bare Mo(100) following nitrogen adsorption, 15.2 × 10¹⁴ cm⁻² N added, in-plane supercell area: 0.79 nm2 / r²SCAN+rVV10 (remark: a rebuilt layer, which a real surface needn't reach; from a provisional projection; r2SCAN+rVV10's magnetism here may be an artefact) / initial-state average ICOHP of the back bonds to Mo left unbroken, for surface Mo that gains 4 added N neighbors: -2.11 eV / final-state average ICOHP of the unbroken back bonds to Mo of surface Mo atoms having 4 added N neighbors: -1.11 eV